Calculated properties

tetragonal Pb2ZnReO6 (lead zinc rhenium oxide) (I4/m) by r2SCAN meta-GGA -> calculated bandgap 0.00 eV